Calculated properties

[PBEsol] Ni₅Ag₃ (No. 65): lattice constant a = 7.372 Å, lattice constant b = 7.500 Å, lattice constant c = 3.673 Å, density = 10.09 g/cm³, mean distance to the nearest neighbour = 2.572 Å, mean distance from Ni to its 12 nearest neighbours = 2.613 Å
[r²SCAN+D3(BJ)] MgBi₂F₁₂ (No. 2), substitutional oxygen on the fluorine site (site 4 of 6), substitution level 1/24: lattice constant a = 5.055 Å, lattice constant b = 5.452 Å, lattice constant c = 8.650 Å, mean distance from the doped site to its 2 nearest neighbours = 2.109 Å, change in volume per atom = 0.407 %
[r²SCAN] SrPd₁₂ (No. 71), substitutional copper on the palladium site (site 2 of 3), substitution level 1/24: lattice constant a = 5.224 Å, lattice constant b = 9.092 Å, lattice constant c = 9.072 Å, mean distance from the doped site to its 14 nearest neighbours = 2.931 Å, change in volume per atom = -0.477 %
[r²SCAN] ScTl₂BiS₄ (No. 10), substitutional cadmium on the bismuth site, substitution level 1/4: lattice constant a = 6.908 Å, lattice constant b = 3.920 Å, lattice constant c = 7.655 Å, mean distance from the doped site to its 6 nearest neighbours = 2.736 Å, change in volume per atom = -2.327 %
[r²SCAN] HfTi₂SiC₄ (No. 156), substitutional indium on the titanium site (site 1 of 2), substitution level 1/8: lattice constant a = 3.378 Å, lattice constant c = 10.71 Å, mean distance from the doped site to its 4 nearest neighbours = 2.213 Å, change in volume per atom = 1.540 %
[PBEsol] RuRhFe₂P₄ (No. 6): lattice constant a = 5.224 Å, lattice constant b = 3.184 Å, lattice constant c = 5.848 Å, density = 7.504 g/cm³, mean distance to the nearest neighbour = 2.226 Å, β of the conventional cell = 90.25 °
[r²SCAN] Ti6Sn2O (P-3m1): lattice constant a = 5.915 Å, lattice constant c = 4.765 Å
[r²SCAN] TaAs (No. 62): lattice constant a = 6.261 Å, lattice constant b = 3.511 Å, lattice constant c = 6.484 Å, density = 11.92 g/cm³, mean distance to the nearest neighbour = 2.569 Å, mean distance from Ta to its 8 nearest neighbours = 2.741 Å